Calculated properties

The Ir_Ga defect in beta-gallia (1 × 10²⁰ charge-neutral defects per cm³ on octahedral gallium sites) was studied in r2SCAN + T-matrix and Boltzmann transport (remark: this method missed its lab check; the longest shear waves are probably too slow), where its mean phonon-defect scattering rate τ⁻¹ at 1 THz from the force-constant perturbation V_K alone equals 0.10 ns⁻¹.